Computed values

HSE06 on r²SCAN geometries run on amorphous In-Ga oxide (In:Ga = 2:1), In atom (bonded to 6 O at 2.07 to 2.35 Å), defect-free, quenched sample 4 (remark: such values missed their lab check, which had only other elements; a learned potential made the glass) finished: quadrupole coupling C_Q of ¹¹⁵In = 237 MHz
DFT (r2SCAN) run on amorphous In-Zn oxide (In:Zn = 5:1), In atom (bonded to 6 O at 2.11 to 2.30 Å), defect-free, quenched sample 4 (remark: such values missed their lab check, which had only other elements; a learned potential made the glass) finished: quadrupole coupling C_Q of ¹¹⁵In = 204 MHz, field-gradient asymmetry η = 0.58
DFT (r2SCAN) run on amorphous oxide of In and Zn in the atomic ratio 2:1, In atom (bonded to 6 O; to 5 O without the defect; 3.51 Å from the defect) at interstitial H (charge -1; as H on metal; nearest metals Zn at 1.7 Å, In at 1.9 Å, In at 2.7 Å, In at 3.1 Å and In at 3.2 Å) (remark: such values missed their lab check, which had only other elements; a learned potential made the glass; usually not the lowest form at this charge) finished: quadrupole coupling C_Q of ¹¹⁵In = -198 MHz, field-gradient asymmetry η = 0.40
HSE06 on r²SCAN geometries run on amorphous oxide of In and Ga in the atomic ratio 3:1, In atom (bonded to 5 O; to 6 O without the defect; 2.59 Å from the defect) at an O vacancy (charge 0; the missing O was bonded to 4 In; nearest metals In at 1.7 Å, In at 2.3 Å, In at 2.6 Å, In at 2.7 Å and Ga at 2.9 Å) (remark: such values missed their lab check, which had only other elements; a learned potential made the glass; it may ionize in a larger cell) finished: quadrupole coupling C_Q of ¹¹⁵In = 179 MHz